1. Ni/Mo(110) (single adatom, 3% biaxial tensile strain): PBEsol (remark: the same calculation in r2SCAN+rVV10 missed its lab check on metal adatoms) adatom binding energy relative to the free atom (negative = bound) -5.239 eV
2. Ge(111), with one H on each top Ge atom, etch step (*Ge)3GeH + N2O(g) → (*Ge)2GeH-O-*Ge + N2(g) (N2O inserting O into the Ge-Ge back bond), 1.25 nm² cell: r²SCAN+rVV10 shorter formed Ge–O bond length, final state 1.77 Å, new Ge–O bond length in the final state, longer of the two 1.80 Å
3. Ru_W–H_ad complex in free-standing monolayer 2H-WS₂: HSE06 (remark: a hybrid suits the metal reservoir poorly; not checked against measurements) formation energy when neutral (from hcp Ru, H2 gas and bcc W) 2.96 eV
4. elementary step TiCl* + H* ⟶ Ti* + HCl* on Si/Ti-terminated Ti₅Si₃(0001): rev-vdW-DF2 (remark: this method puts whole depositions too far uphill; the program warned about an electronic state) ΔE of reaction with adsorbates at infinite separation 3.29 eV
5. Ni₃Si [Pm-3m], Os atom occupying a Si lattice site: RPBE on r²SCAN geometries (remark: not checked against measurements) solution energy of Os relative to bulk Os and bulk Si 2.99 eV
6. CuAl₂ [I4/mcm], suspended (100)-oriented film, 1.1 nm in thickness,, 11 atomic planes, both surfaces truncated at the Al plane 1.09 Å above the next Al plane, ordered array of 3.5 H adatoms per nm² on the upper surface: RPBE on rescaled r²SCAN geometries (remark: partly reconstructed from the ideal cut) electronic density of states D(EF) per atom of the conducting material 0.372 states/(eV atom)
7. amorphous As2Se3, reaction As-Se + H2 → As-H + H-Se of one molecule with one As-Se bond, at one 2.44 Å bond picked for a low transition state, with the attacked As bonded to 3 Se, and the leaving Se to 2 As at an angle of 84° to the bond: PBE0-D3(BJ) on r²SCAN+rVV10 geometries (remark: the same calculation in r2SCAN+rVV10 missed its lab check on reaction energies; a learned potential made the glass) E(product) − E(empty glass) − E(free molecule) 0.14 eV
8. gaseous Co(CO)2(NO)(OH2), name: aquadicarbonyl(nitrosyl)cobalt: G0W0@ωB97X-D3(BJ)//ωB97X-D3(BJ) (remark: not checked against measurements; spin-contaminated) IE of occupied level 19, numbered from the top with degenerate levels merged 19.1 eV, IE of occupied level 20, numbered from the top with degenerate levels merged 20.1 eV, IE of occupied level 21, numbered from the top with degenerate levels merged 20.3 eV, IE of occupied level 22, numbered from the top with degenerate levels merged 21.8 eV, IE of occupied level 23, numbered from the top with degenerate levels merged 33.9 eV, IE of occupied level 24, numbered from the top with degenerate levels merged 35.0 eV
9. Nb(110) surface, no adsorbates or surface termination groups, reaction CoCp(CO)2 → Co(C5H5)(CO)* + CO* (dissociative adsorption), lateral cell area of 1.23 nm²: r²SCAN+rVV10 net charge of the reacting Co atom from Bader analysis of the transition state 0.28 e, net charge of the reacting C atom from Bader analysis of the transition state -0.18 e
10. MFM capacitor at V = 0 (film: Pca21 HfO₂ (111), both electrodes: Ru (0001)), 6 cation planes thick, hcp Ru strained to fit the film, abrupt single-domain model, polarization counted from cubic fluorite, with 1/2 O removed and 1/2 F added for each outermost cation at its top interface, polarized toward the top interface, at the interface that the polarization points away from: r²SCAN+rVV10 (remark: not checked against measurements) interplanar distance from the film's interfacial cation layer to the nearest electrode plane 2.90 Å, buckling of the interfacial electrode plane 0.14 Å, net Bader charge on the half of the electrode adjacent to the interface 1.27 e/nm², mean QTAIM charge of the outermost O atoms in the film -1.24 e, height of the film's outermost O atom relative to its last cation plane 0.98 Å
11. reconstructed bare monoclinic HfO₂(001) with O then replaced by S at 8.5 per nm², recoil ejection of Hf from the surface, Hf launched straight out along the surface normal, 2×Hf-O + 4×Hf-S bonds, 1.38 Å under the highest atom, A = 1.06 nm², T = 0 K: PBEsol on r²SCAN geometries (remark: not checked against measurements) energy cost of removing a neutral hafnium atom with all atomic positions fixed 18.08 eV
12. initially bare RuAl(110), after adsorbing 16.0 Cl per nm², 1.00 nm² cell: r²SCAN+rVV10 (remark: a rebuilt layer, which a real surface needn't reach; from a provisional projection; r2SCAN+rVV10's magnetism here may be an artefact) ⟨ICOHP⟩ of intact Al–Ru backbonds, after modification, surface Al with 1 added Cl -1.85 eV